{"compound": "an adatom of vanadium on free-standing monolayer 2H-MoS2", "method": "HSE", "remark": "a charge is only barely stable", "stable charge state at midgap Fermi level [e]": 1, "largest stable q (signed) [e]": 2, "lower end of the range of stable charges [e]": 0.00}
{"compound": "Co_Pd point defect in a free-standing Cairo-pentagonal PdS2 monolayer", "method": "r2SCAN+rVV10", "stable charge state at midgap Fermi level [e]": 0.00}
{"compound": "In substitutional at the Si site of freestanding single-layer WSi2N4", "method": "HSE", "stable charge state at midgap Fermi level [e]": -1, "largest stable q (signed) [e]": 0.00, "lower end of the range of stable charges [e]": -1}
{"compound": "atomic nickel adsorbed on suspended monolayer 2H-WS2 subjected to 4% equibiaxial tension", "method": "rev-vdW-DF2", "stable charge state at midgap Fermi level [e]": 0.00}
{"compound": "Sn-site Pb in free-standing 1T-SnSe2 single layer", "method": "rev-vdW-DF2", "stable charge state at midgap Fermi level [e]": 0.00}
{"compound": "Mo-substitutional Ag in freestanding ML 2H-MoTe2", "method": "r2SCAN+rVV10", "stable charge state at midgap Fermi level [e]": 0.00}
{"compound": "S-site Si in free-standing 1T-ZrS2 single layer", "method": "HSE", "remark": "a further charge may be stable; a charge is only barely stable", "stable charge state at midgap Fermi level [e]": 2, "largest stable q (signed) [e]": 2, "lower end of the range of stable charges [e]": -2}
{"compound": "Co adatom on freestanding monolayer 1T-HfS2", "method": "HSE", "stable charge state at midgap Fermi level [e]": 1, "largest stable q (signed) [e]": 2, "lower end of the range of stable charges [e]": 0.00}
{"compound": "romarchite (stannous oxide)", "system": "Ru interstitial defect (Ru_{i}), each chemical potential set to the energy per atom of the pure element", "method": "HSE", "remark": "an unsure finite-size correction; a lower state may be missing; a hybrid suits this metal reservoir poorly; not checked against measurements", "most stable charge state with the Fermi level at midgap [e]": 2}
{"compound": "Fe_Pd point defect in a free-standing Cairo-pentagonal PdSe2 monolayer", "method": "dielectric-dependent range-separated hybrid r2SCAN", "stable charge state at midgap Fermi level [e]": 0.00, "largest stable q (signed) [e]": 1, "lower end of the range of stable charges [e]": -1}
{"compound": "WSe2 (2H, freestanding monolayer, 2% biaxial compression) with Ta in place of one W atom", "method": "r2SCAN+rVV10", "stable charge state at midgap Fermi level [e]": -1}
{"compound": "an adatom of Cl on free-standing monolayer GaTe", "method": "r2SCAN+rVV10", "stable charge state at midgap Fermi level [e]": -1}
{"compound": "Si adatom on a freestanding MoSi2N4 monolayer", "method": "HSE", "stable charge state at midgap Fermi level [e]": 0.00, "largest stable q (signed) [e]": 1, "lower end of the range of stable charges [e]": 0.00}
{"compound": "Al adatom on freestanding monolayer 1T-SnS2", "method": "rev-vdW-DF2", "remark": "a further charge may be stable", "stable charge state at midgap Fermi level [e]": 1}